Computed values

We ran r2SCAN meta-GGA on orthorhombic Ti2N2O (space group Cmc2_1) (remark: doubtful) and found that its harmonic mean of the directional hole effective masses is 2.052 m_0.

We ran r2SCAN meta-GGA on rhombohedral MgCd3Se3S (space group R3m) and found that its harmonic mean of the directional hole effective masses is 0.440 m_0, its frequency of the highest optical mode at Γ in the computed cell is 316.4 cm⁻¹ and its mixing energy relative to MgCd3S4 and MgCd3Se4 in the P-43m structure is 4.224 meV atom⁻¹.

When rhombohedral Al2GaAs3 (space group R3) is calculated with rev-vdW-DF2, the harmonic mean of the directional hole effective masses is 0.207 m_0.

When BaGe2Te3 (space group P-3m1) is calculated with r2SCAN meta-GGA (remark: doubtful), the harmonic mean of the directional hole effective masses is 0.313 m_0.

We ran r2SCAN+rVV10 on SrPbZn2O2S2 (space group P3m1) (remark: doubtful) and found that its harmonic mean of the directional hole effective masses is 1.437 m_0.

When FrRbCuAgTe2 (space group C2/m) is calculated with r2SCAN+rVV10, the harmonic mean of the directional hole effective masses is 0.193 m_0 and the mixing energy relative to FrRbAg2Te2 and FrRbCu2Te2 in the P-3m1 structure is 6.903 meV atom⁻¹.

We ran r2SCAN+rVV10 on monoclinic In3GaAlAs2Sb3 (space group Cm) and found that its harmonic mean of the directional hole effective masses is 0.072 m_0 and its mixing energy relative to Ga4AlAs2Sb3 and In4AlAs2Sb3 in the Cm structure is 2.153 meV atom⁻¹.

When HgCd4Se5 (space group I-4) is calculated with r2SCAN meta-GGA, the harmonic mean of the directional hole effective masses is 0.173 m_0.

We ran GGA-PBEsol on Al5P3As2 (space group C2) and found that its harmonic mean of the directional hole effective masses is 0.304 m_0, its shear modulus (VRH average) is 43.17 GPa, its aggregate Young's modulus Y (VRH) is 109.9 GPa, its polycrystalline Poisson's ratio ν (Hill average) is 0.273 and its calculated Vickers hardness (empirical relation) is 6.518 GPa.

When orthorhombic Mg3SeO2 (space group Cmc2_1) is calculated with HSE06 hybrid DFT, the harmonic mean of the directional hole effective masses is 1.611 m_0.

When rhombohedral Pb3MgS3Se (space group R3m) is calculated with HLE17, the harmonic mean of the directional hole effective masses is 0.282 m_0.

When monoclinic K2ScSbS4 (space group P2/m) is calculated with r2SCAN+rVV10, the harmonic mean of the directional hole effective masses is 0.630 m_0.

When orthorhombic Cs2HgIBr3 (space group Immm) is calculated with GGA-PBEsol, the harmonic mean of the directional hole effective masses is 0.416 m_0, the shear modulus (VRH average) is 4.71 GPa, the aggregate Young's modulus Y (VRH) is 12.82 GPa, the polycrystalline Poisson's ratio ν (Hill average) is 0.361 and the longitudinal sound velocity v_l (polycrystalline) is 2.131 km s⁻¹.

We ran GGA-PBEsol on rhombohedral CsLi2As (space group R-3m) and found that its harmonic mean of the directional hole effective masses is 0.350 m_0, its shear modulus (VRH average) is 13.58 GPa, its aggregate Young's modulus Y (VRH) is 33.28 GPa, its stiffness matrix element C11 is 64.89 GPa and its stiffness matrix element C12 is 9.78 GPa.

We ran GFN1-xTB (tight binding) on rhombohedral AlB4N5 (space group R3m) and found that its harmonic mean of the directional hole effective masses is 2.795 m_0.

When monoclinic MgSiO3 (space group C2/m) is calculated with AM05, the harmonic mean of the directional hole effective masses is 2.598 m_0.

We ran WC on monoclinic MgLi2SnSe3Te (space group Cm) (remark: doubtful) and found that its harmonic mean of the directional hole effective masses is 0.943 m_0.

We ran r2SCAN meta-GGA on rhombohedral CsIF6 (space group R-3) (remark: doubtful) and found that its harmonic mean of the directional hole effective masses is 4.489 m_0.

When tetragonal Cs2MgPbTe4 (space group I-42m) is calculated with GGA-PBEsol (remark: doubtful: the gap is so narrow that the bands may be inverted), the harmonic mean of the directional hole effective masses is 0.473 m_0.

We ran BEEF-vdW on rhombohedral Cs4BeP2 (space group R-3m) and found that its harmonic mean of the directional hole effective masses is 1.392 m_0.

We ran r2SCAN meta-GGA on tetragonal K2InGaS4 (space group I-4) and found that its harmonic mean of the directional hole effective masses is 0.820 m_0.

When monoclinic Ba2SnS4 (space group P2_1/m) is calculated with r2SCAN meta-GGA, the harmonic mean of the directional hole effective masses is 0.657 m_0 and the frequency of the highest optical mode at Γ in the computed cell is 373.4 cm⁻¹.

When orthorhombic Zn2InPN4 (space group Pmn2_1) is calculated with r2SCAN+D4 (remark: doubtful), the harmonic mean of the directional hole effective masses is 0.988 m_0.

When tetragonal AuAlSe2 (space group I-42d) is calculated with r2SCAN+D3(BJ), the harmonic mean of the directional hole effective masses is 0.286 m_0.